DFT results

| crystal | space group | system | method | remark | result |
|---|---|---|---|---|---|
| dried amorphous SiO2, with strained, exposed Si and 1.4 free OH per nm² | - | surface Si atom (bonded to 3 O, and to C of the adsorbate; 1.4 Å below the adsorbate-free surface's top heavy atom) beside reacted MgCp2 (split into C5H5Mg (on O) and C5H5 (on Si)), coverage 0.69 per nm² | HSE06 ΔSCF on r2SCAN+rVV10 geometries | its lab check passed, but had no case like this; one small patch, and a learned potential made the glass; the surface is metastable, as it has a lower form; other products may be lower | Si 2p3/2 core ionization energy (relative to the vacuum level of the surface with no adsorbate, calibrated using one experimental peak) 108.22 eV; Si 2p3/2 core-level shift with respect to the substrate line -0.63 eV |
| ZnInGaO₄ | No. 160 | La(Zn) defect | HSE06 + a hydrogenic model with r2SCAN's band mass | less sure for a partly filled d or f shell; the host's gap may be too narrow; this method missed its lab check | donor level (+/0) above E_v 3.01 eV; donor level (+/0) below E_c 0.03 eV |
| one V atom on free-standing monolayer 1H-WSe2 with one Se vacancy in the upper face | - | - | rev-vdW-DF2 on r2SCAN+rVV10 geometries | the same calculation in r2SCAN+rVV10 missed its lab check | binding energy at the most stable site, relative to the free atom (positive = bound) 4.16 eV; transition-state energy for penetration relative to the free atom -1.51 eV; relative energy of the deepest site (zero: adatom on pristine sheet) -2.40 eV; energy relative to an adatom on the pristine sheet at the transition state for passing through 0.26 eV |
| loss of a C atom from CH₃C* to the Rh(211) surface, leaving CH₃* + C* | - | - | harmonic transition-state theory on r2SCAN+rVV10//rev-vdW-DF2 | the same calculation in rev-vdW-DF2 missed its lab check on barriers; the slab's lower magnetic state isn't used | base-10 logarithm of the forward reaction rate constant in s⁻¹ at 200 °C 0.8; base-10 logarithm of the forward reaction rate constant in s⁻¹ at 300 °C 3.0; base-10 logarithm of the forward reaction rate constant in s⁻¹ at 400 °C 4.5; log10 of the reverse rate constant in s⁻¹ at 300 °C, per site at unit coverages 0.9 |
| Co(0001) (clean surface) | - | tricarbonyl(trimethylenemethane)ruthenium adsorbed on a full inhibitor layer of 3-hexyne (bound by hexyne → C6H9* + ½ H2; 3.4 per nm²), less one molecule per cell,, 1.47 nm² slab cell, gas phase at 10 Pa | transition-state theory on r2SCAN+rVV10 | not checked against measurements; the reference layer relaxed to a lower form; with estimated vibrations | log10(θ) at adsorption-desorption equilibrium for the intact molecule, 250 °C, reactions ignored -4.9 |
| Ru | P63/mmc | Hf on Ru's site | optB86b-vdW on r2SCAN geometries | not checked against measurements | dissolution energy of Hf, referenced to bulk Hf -0.63 eV |
| Langmuir-Hinshelwood step O* + C5H5* → OH* + cyclo[CCHCHCHCH]* on the (110) facet of Mo | - | - | RPBE//rev-vdW-DF2 | not checked against measurements | ΔE_rxn (species adsorbed separately) 0.83 eV |
| amorphous indium gallium zinc oxide with an atomic ratio of In:Ga:Zn = 1:2:1 | - | O atom (bonded to 2 In, 1 Ga and 1 Zn at 1.99 to 2.20 Å), sample 1, generated by quenching, no defect introduced | r2SCAN with semicore states | such values missed their lab check; a learned potential made the glass | electric quadrupole coupling constant C_Q of the O-17 nucleus -2.52 MHz |
| H-terminated Si(110) except at the reaction site | - | reaction H2Se(g) → SeH* + H* (dissociative adsorption) at two bonded surface atoms (bare Si and bare Si), periodic surface cell, 1.25 nm² | RPBE//r2SCAN+rVV10 | r2SCAN+rVV10 missed its lab check on barriers | activation energy from the adsorbed state 0.04 eV; apparent barrier referenced to separated reactants -0.21 eV; energy barrier of the reverse step 1.94 eV |
| wurtzite-type AlN containing Zr at 12.5% of cation sites and charge-balancing cation vacancies at 4.17% of cation sites | - | no applied stress, one SQS realization with cell contents Al₄₀Zr₆N₄₈ | HSE06 | the same calculation in r2SCAN+rVV10 missed its lab check | electromechanical coupling coefficient k_t² 15.4 % |
| gas-phase reaction Mo(NEt2)5 → MoH(NEt2)4 + EtN=CHMe | - | - | ωB97M(2)//PBE0-D3(BJ) | not checked against measurements | ΔH^‡(298 K), single step 164.9 kJ/mol |
| gas-phase dissociative electron attachment e⁻ + SiCl2(NMe3) → SiCl2⁻ + NMe3 | - | - | PBE0-D3(BJ)//ωB97X-D3(BJ) | not checked against measurements | thermochemical threshold E_th(0 K) -0.09 eV |
| wurtzite GaN | No. 186 | (La(Ga) + Vac(Ga)) complex, in the lowest-energy configuration along its migration path | PBEsol | a rival form or path lies close; not checked against measurements | algebraically smallest eigenvalue of P_ij, the elastic dipole tensor, in the -3 charge state with E_F at the valence-band edge (positive if the crystal expands) 2.5 eV; intermediate principal value of the elastic dipole tensor (positive = expansive) for charge state -3, Fermi level at the VBM 24.1 eV; most positive principal value of the elastic dipole tensor for charge state -3, Fermi level pinned at the VBM (positive for an expansive defect) 28.3 eV |
| amorphous indium gallium zinc oxide with an atomic ratio of In:Ga:Zn = 3:2:1 | - | O atom (bonded to 3 In and 1 Ga at 1.87 to 2.40 Å), sample 1, generated by quenching, no defect introduced | r2SCAN | such values missed their lab check; a learned potential made the glass | electric quadrupole coupling constant C_Q of the O-17 nucleus -2.51 MHz; EFG asymmetry parameter η 0.35 |
| gas-phase dissociative electron attachment e⁻ + GeCl2(OMe2) → GeCl2⁻ + Me2O | - | - | B2GP-PLYP-D3(BJ)//ωB97X-D3(BJ) | not checked against measurements | thermochemical threshold E_th(0 K) -0.70 eV |
| AbA-BcB-AbA-stacked 3-layer WS₂ | - | stacking listed bottom to top, anions in uppercase, under an out-of-plane electric field D/ε0, positive pointing up, fixed atomic positions, step = top minus bottom vacuum potential, excluding the drop of the applied field itself | r2SCAN+rVV10 | not checked against measurements | potential step at an applied field of 2 V/nm 3059.1 mV |